Calculated properties

spin-polarised G0W0@r2SCAN+U (with PBEsol+U's spin-orbit coupling added) predicts that V$_{3}$MoO$_{6}$ in No. 146 (start: r²SCAN+U) has a r²SCAN+U-based G₀W₀ fundamental gap including spin–orbit interaction of 1.15 eV, an exchange splitting of the conduction band minimum from G0W0 on top of r2SCAN+U including spin-orbit coupling of 0.00 eV and an energy of the lowest empty d state above the CBM (G0W0 on r2SCAN+U, with SOC) of 0.00 eV.